Simulation summary

Task: estimate the HISS result for SrNb5O8 (P4/m, No. 83).
Answer: density of states within about 0.4 eV of the Fermi level 0.121 states/eV per atom

Task: estimate the optB86b-vdW result for a neutral Pt-on-Au antisite defect (Pt(Au)) in PtAu2 (I4/mmm, No. 139) (27-atom cell).
Answer: density of states within about 0.4 eV of the Fermi level 0.556 states/eV per atom

Task: estimate the HSE06 result for a neutral Pt-on-Ge antisite defect (Pt(Ge)) (site 1 of 4) in ordered PtNiGe1.25Si0.75 (Cm, No. 8) (32-atom cell).
Answer: density of states within about 0.4 eV of the Fermi level 0.236 states/eV per atom

Q: What does PBEsol give for a neutral O interstitial (O(i)) in Ca2Pd6Sn (P-3, No. 147) (27-atom cell)?
A: The density of states within about 0.4 eV of the Fermi level is 0.457 states/eV per atom.

Task: estimate the r2SCAN result for La3Ga4 (Immm).
Answer: density of states within about 0.4 eV of the Fermi level 0.719 states/eV per atom, shear modulus (Hill average) 34.63 GPa, Young's modulus (Hill average) 86.21 GPa, Poisson's ratio (Hill average) 0.245, longitudinal speed of sound in a polycrystal 4.045 km/s and transverse speed of sound in a polycrystal 2.351 km/s

Q: What does PBEsol give for Cu3InO6 (Cmmm, No. 65)?
A: The density of states within about 0.4 eV of the Fermi level is 0.616 states/eV per atom, the spin polarisation near the Fermi level is 0.47 % and the largest spin moment on one atom is 0.202 μB.

Q: What does r²SCAN+SOC give for a substitutional Sb impurity at the As site (Sb(As)) in La2AsSe (I41/amd, No. 141) (1 in 8)?
A: The density of states within about 0.4 eV of the Fermi level is 0.421 states/eV per atom.

Task: estimate the HSE06 result for a neutral vacancy on the Pd sublattice (V(Pd)) in Sc4Pd2NiZn (R-3m, No. 166) (32-atom cell).
Answer: density of states within about 0.4 eV of the Fermi level 0.540 states/eV per atom

Q: What does PBEsol give for a substitutional Sb impurity at the In site (Sb(In)) in B2 PdIn (1 in 16)?
A: The density of states within about 0.4 eV of the Fermi level is 0.328 states/eV per atom.

Q: What does r2SCAN give for a neutral vacancy on the In sublattice (V(In)) (13-fold site) in In2Al (Fddd, No. 70) (36-atom cell)?
A: The density of states within about 0.4 eV of the Fermi level is 0.427 states/eV per atom.

Q: What does r2SCAN give for a substitutional Zr impurity at the La site (Zr(La)) in LaVO3 (R-3c, No. 167) (1 in 6) (remark: not the ground state)?
A: The density of states within about 0.4 eV of the Fermi level is 0.275 states/eV per atom, the spin polarisation near the Fermi level is 99.98 %, the net spin moment of the cell is 13 μB and the largest spin moment on one atom is 1.876 μB.

Task: estimate the r²SCAN+SOC result for a neutral W vacancy (site 2 of 6) in ZrTaW14 (Cmmm) (32-atom cell).
Answer: density of states within about 0.4 eV of the Fermi level 0.473 states/eV per atom

Task: estimate the AM05 result for a neutral U vacancy in Ba2UCoS6 (Fm-3m) (40-atom cell).
Answer: density of states within about 0.4 eV of the Fermi level 0.734 states/eV per atom, net spin moment of the cell 0.010 μB and largest spin moment on one atom 0.001 μB

Q: What does MS1 give for B8 AlP?
A: The density of states within about 0.4 eV of the Fermi level is 0.144 states/eV per atom.

Task: estimate the optB86b-vdW result for a substitutional S impurity at the B site (S(B)) in Mn2FeB2 (P4/mbm, No. 127) (25% S).
Answer: density of states within about 0.4 eV of the Fermi level 0.785 states/eV per atom, spin polarisation near the Fermi level 7.26 %, net spin moment of the cell 12.78 μB and largest spin moment on one atom 2.496 μB

Task: estimate the AM05 result for a neutral H interstitial (H(i)) in Ba6Os2N6O (R-3, No. 148) (30-atom cell).
Answer: density of states within about 0.4 eV of the Fermi level 0.590 states/eV per atom, net spin moment of the cell 0.028 μB and largest spin moment on one atom 0.025 μB

Task: estimate the LDA result for a substitutional P impurity at the Bi site (P(Bi)) in Zr6Bi2As (P31m, No. 157) (1 in 6).
Answer: density of states within about 0.4 eV of the Fermi level 0.803 states/eV per atom

Task: estimate the PBEsol result for NbSi (P213).
Answer: density of states within about 0.4 eV of the Fermi level 0.509 states/eV per atom

Q: What does LDA give for a substitutional Se impurity at the Sb site (Se(Sb)) (site 3 of 3) in ordered In0.2Ga0.8As0.4Sb0.6 (R3m, No. 160) (1 in 9)?
A: The density of states within about 0.4 eV of the Fermi level is 0.143 states/eV per atom.

Task: estimate the r2SCAN result for a neutral Cu interstitial in LaCu2Ga3 (P6/mmm) (36-atom cell).
Answer: density of states within about 0.4 eV of the Fermi level 0.307 states/eV per atom

Q: What does PBEsol give for a substitutional Ta impurity at the Zr site (Ta(Zr)) (14-fold site) in Zr4In2N (I41/amd, No. 141) (1 in 16)?
A: The density of states within about 0.4 eV of the Fermi level is 0.618 states/eV per atom.

Task: estimate the HSE06 result for a neutral Mg-on-Ba antisite in BaMg2Ag4Zn (R-3m) (32-atom cell).
Answer: density of states within about 0.4 eV of the Fermi level 0.341 states/eV per atom

Task: estimate the r2SCAN result for Mn6GeSi (P4/mmm).
Answer: density of states within about 0.4 eV of the Fermi level 0.779 states/eV per atom, spin polarisation near the Fermi level -22.14 % and largest spin moment on one atom 3.204 μB

Q: What does BEEF-vdW give for a substitutional Cd impurity at the Zn site (Cd(Zn)) in Cu6Zn (R-3, No. 148) (1 in 4)?
A: The density of states within about 0.4 eV of the Fermi level is 0.292 states/eV per atom.

Q: What does r²SCAN-L give for Ba2Ag4Zn3Ga (C222, No. 21)?
A: The density of states within about 0.4 eV of the Fermi level is 0.521 states/eV per atom.

Q: What does MVS give for Ti4CoPd (P4/mmm)?
A: The density of states within about 0.4 eV of the Fermi level is 0.717 states/eV per atom, the spin polarisation near the Fermi level is 4.43 % and the largest spin moment on one atom is 1.157 μB.

Task: estimate the PBEsol result for ordered Hf0.5Zr4.5Ga3O (P1, No. 1) (far pair).
Answer: density of states within about 0.4 eV of the Fermi level 0.613 states/eV per atom and interaction energy of the pair (negative for attraction) -0.155 eV

Q: What does r²SCAN+SOC give for a substitutional Zn impurity at the Tl site (Zn(Tl)) in YbPdTl (P31m, No. 157) (1 in 9) (remark: doubtful)?
A: The density of states within about 0.4 eV of the Fermi level is 3.312 states/eV per atom.

Q: What does rVV10 give for a neutral W-on-Se antisite defect (W(Se)) (site 2 of 4) in NbW3Se4Te4 (P3m1, No. 156) (36-atom cell)?
A: The density of states within about 0.4 eV of the Fermi level is 0.375 states/eV per atom.

Task: estimate the SCAN result for Mg3Pt3Al2 (P63/mcm, No. 193).
Answer: density of states within about 0.4 eV of the Fermi level 0.353 states/eV per atom

Task: estimate the HISS result for a substitutional In impurity at the Si site (In(Si)) in YCuSi (P4/nmm, No. 129) (1 in 8).
Answer: density of states within about 0.4 eV of the Fermi level 0.241 states/eV per atom

Q: What does r2SCAN give for a neutral vacancy on the Pt sublattice (V(Pt)) (site 3 of 4) in NbPt9Zn2 (P4/mmm, No. 123) (24-atom cell)?
A: The density of states within about 0.4 eV of the Fermi level is 0.628 states/eV per atom.